r²SCAN gives the zirconium aluminum nitride Zr3Al2N in P4_132 a volume of 16.8 Å³/atom.